Simulation summary

P2 V1 in C2/m (-0.8% uniaxial strain along [001]) was studied in HSE06, where its DOS within ~0.2 eV of EF equals 0.056 states/eV per atom, its elastic strain energy equals 0.976 meV atom⁻¹ and its uniaxial stress σ (positive in tension) equals -2.961 GPa.
Within HSE06+D3(BJ), 1T-ZrTe2 in P-3m1 (+3% uniaxial strain along [1-100]) is found to have a DOS within ~0.2 eV of EF of 0.194 states/eV per atom, a Fermi-surface average of vF of 4.853 10⁵ m/s, an elastic strain energy of 5.893 meV atom⁻¹ and a uniaxial stress σ (positive in tension) of 2.282 GPa.
Cu1 In1 Mg1 in F-43m was studied in PBEsol, where its DOS within ~0.2 eV of EF equals 0.393 states/eV per atom, its Fermi-surface average of vF equals 10.79 10⁵ m/s, its GH equals 26.96 GPa, its isotropic Young's modulus in the Voigt–Reuss–Hill (VRH) scheme equals 71.01 GPa, its elastic constant C11 equals 105.2 GPa and its elastic constant C12 equals 44.40 GPa.
Within HSE06, Ag1 Nb2 in P4/nmm is found to have a DOS within ~0.2 eV of EF of 0.560 states/eV per atom.
RuIrNiAl3 in P4mm was studied in r2SCAN, where its DOS within ~0.2 eV of EF equals 0.249 states/eV per atom, its orientationally averaged unscreened plasma frequency equals 4.662 eV, its free-carrier plasma energy in the ab plane equals 4.952 eV, its c-axis unscreened plasma energy equals 4.017 eV, its directionally averaged resistivity–mean free path product equals 15.49 10⁻¹⁶ Ω m² and its in-plane ρ0 × λ (⊥ c) equals 12.77 10⁻¹⁶ Ω m².
Ag1 Cu4 Zr1 in F-43m was studied in r2SCAN, where its DOS within ~0.2 eV of EF equals 0.525 states/eV per atom.
Cu2WBr6 in R-3 was studied in HLE17 (remark: doubtful: a missing or small moment may come from starting with too little spin, or none), where its DOS within ~0.2 eV of EF equals 1.260 states/eV per atom and its largest atomic spin magnetic moment equals 0.009 Bohr magnetons.
Within optB88-vdW, ZrNbMoRu in F-43m is found to have a DOS within ~0.2 eV of EF of 0.814 states/eV per atom and a Fermi-surface average of vF of 4.111 10⁵ m/s.
Cu1 Ni1 Y1 in P-6m2 was studied in LDA, where its DOS within ~0.2 eV of EF equals 0.664 states/eV per atom and its Fermi-surface average of vF equals 4.079 10⁵ m/s.
Within PBEsol, Ge1 Pt1 in P4/nmm is found to have a DOS within ~0.2 eV of EF of 0.144 states/eV per atom, an orientationally averaged unscreened plasma frequency of 4.741 eV, a free-carrier plasma energy in the ab plane of 4.750 eV, a c-axis unscreened plasma energy of 4.723 eV, a directionally averaged resistivity–mean free path product of 21.67 10⁻¹⁶ Ω m² and an in-plane ρ0 × λ (⊥ c) of 22.17 10⁻¹⁶ Ω m².
Within PBEsol, Ge1 P2 Pb1 in I-42d is found to have a DOS within ~0.2 eV of EF of 0.043 states/eV per atom.
Within HSEsol, Pb5 Si1 Sn2 in P3m1 is found to have a DOS within ~0.2 eV of EF of 0.180 states/eV per atom.
Within HSE06, LaIrAs in I41md (-1% biaxial strain in the (100) plane) is found to have a DOS within ~0.2 eV of EF of 0.421 states/eV per atom, an elastic strain energy of 1.208 meV atom⁻¹ and a direction-averaged in-plane stress σip (positive for tension) of -1.321 GPa.
Ta2 V1 W3 in P4/mmm was studied in PBEsol, where its DOS within ~0.2 eV of EF equals 0.778 states/eV per atom, its GH equals 73.08 GPa, its isotropic Young's modulus in the Voigt–Reuss–Hill (VRH) scheme equals 200.6 GPa, its elastic constant C11 equals 387.3 GPa, its elastic constant C12 equals 196.8 GPa and its elastic constant C13 equals 199.6 GPa.
Within HSE06, Ti2Nb2C3N in Cmmm is found to have a DOS within ~0.2 eV of EF of 0.256 states/eV per atom.
Within LAK, MgCd2Sn in P4/mmm is found to have a DOS within ~0.2 eV of EF of 0.396 states/eV per atom.
Al2 Ir3 Ta1 in P4/mmm was studied in LDA, where its DOS within ~0.2 eV of EF equals 0.256 states/eV per atom.
Zr6PdSi2 in P-62m was studied in WC, where its DOS within ~0.2 eV of EF equals 1.038 states/eV per atom.
Within HSE12s, Ca2 P1 in Pnnm is found to have a DOS within ~0.2 eV of EF of 0.716 states/eV per atom.
Ag1 Co1 P1 in P4/nmm was studied in LDA, where its DOS within ~0.2 eV of EF equals 0.921 states/eV per atom and its largest atomic spin magnetic moment equals 0.000 Bohr magnetons.
Within r2SCAN, Co1 Ge1 V1 in P6_3/mmc (remark: doubtful: the average over energy may be far from the value at the Fermi level itself, and can even change the other way) is found to have a DOS within ~0.2 eV of EF of 0.994 states/eV per atom.
AuGePSe in R3m was studied in PBEsol, where its DOS within ~0.2 eV of EF equals 0.229 states/eV per atom and its Fermi-surface average of vF equals 4.560 10⁵ m/s.
Within rVV10, S5 Te1 Zr3 in P3m1 (+3% uniaxial strain along [11-20]) is found to have a DOS within ~0.2 eV of EF of 0.241 states/eV per atom, an elastic strain energy of 6.608 meV atom⁻¹ and a uniaxial stress σ (positive in tension) of 2.951 GPa.
Na1 O4 P1 V1 in I-4 (on the lattice of NaBVO4) was studied in OFR2, where its DOS within ~0.2 eV of EF equals 0.572 states/eV per atom, its spin polarization ratio near the Fermi energy equals 100 % and its largest atomic spin magnetic moment equals 2.536 Bohr magnetons.
V2In in I4/mmm (+1.5% uniaxial strain along [001]) was studied in vdW-DF-cx, where its DOS within ~0.2 eV of EF equals 0.708 states/eV per atom, its Fermi-surface average of vF equals 3.498 10⁵ m/s, its elastic strain energy equals 1.810 meV atom⁻¹ and its uniaxial stress σ (positive in tension) equals 2.479 GPa.
Within HSE06, In2 La5 N2 Sc1 in I4/mmm is found to have a DOS within ~0.2 eV of EF of 0.409 states/eV per atom.
Within HSE03+SOC, Nb1 Si1 Ta2 in Ama2 is found to have a DOS within ~0.2 eV of EF of 0.882 states/eV per atom.
Within BLYP, Ag1 Sr2 in I4/mmm (on the lattice of Ba2Ag) (remark: doubtful: it relaxed to a cell whose proportions differ from the given one's by over 8%) is found to have a DOS within ~0.2 eV of EF of 0.881 states/eV per atom and a Fermi-surface average of vF of 4.460 10⁵ m/s.
Al2 Lu1 Mg1 Pt2 in P-3m1 (on the lattice of MgLaPt2Al2) was studied in PBEsol, where its DOS within ~0.2 eV of EF equals 0.489 states/eV per atom, its orientationally averaged unscreened plasma frequency equals 5.675 eV, its free-carrier plasma energy in the ab plane equals 5.939 eV, its c-axis unscreened plasma energy equals 5.105 eV, its directionally averaged resistivity–mean free path product equals 11.34 10⁻¹⁶ Ω m² and its in-plane ρ0 × λ (⊥ c) equals 10.77 10⁻¹⁶ Ω m².
Within LAK, La1 O1 Ti1 in P4/nmm is found to have a DOS within ~0.2 eV of EF of 0.636 states/eV per atom, a spin polarization ratio near the Fermi energy of -22.48 % and a largest atomic spin magnetic moment of 0.795 Bohr magnetons.
Within r²SCAN+SOC, Ag1 Ti3 in Pm-3n is found to have a DOS within ~0.2 eV of EF of 1.099 states/eV per atom.
In2 Ir1 Li1 in Fm-3m was studied in PBEsol+SOC, where its DOS within ~0.2 eV of EF equals 0.380 states/eV per atom and its Fermi-surface average of vF equals 8.203 10⁵ m/s.